DFT results

Compound & Space group & Case & Theory & Result \\
\hline
Ca$_4$Zr$_3$O$_{10}$ & Pbca, no. 61 & - & r2SCAN & volumetric mass density 4.36 g/cm^3; formation energy with respect to competing phases 17 meV per atom; cohesive energy (E$_{coh}$) 6.69 eV per atom \\
CaFe2(PO4)2 & P21/c & - & r2SCAN+U & heat of formation -2.51 eV per atom \\
SrZrGe$_2$O$_7$ & P2$_1$/c, no. 14 & - & r2SCAN & magnetic moment 0.00 Bohr magnetons per atom \\
Hf$_6$CO & P$\bar{3}$1c, no. 163 & (11$\bar{2}$2) slab & r2SCAN & E$_{vac}$ − E$_F$ 3.91 eV \\
CsMo6Te7 & R-3 & (10-11) surface & RPBE & specific surface energy 0.08 J m-2 \\
Ni4Ir & I4/m & (110) surface & r2SCAN & E$_{vac}$ − E$_F$ 4.36 eV \\
Ti$_3$GeO$_8$ & C222, no. 21 & Ti-site Mo & the study of a defect (r2SCAN, against HSE06's band edges) & defect formation enthalpy at mid-gap E$_F$ under the growth conditions most favourable to the defect -1.03 eV \\
Sc$_5$Se$_3$ & Pnma, no. 62 & (021) slab & r2SCAN & E$_{vac}$ − E$_F$ 3.18 eV \\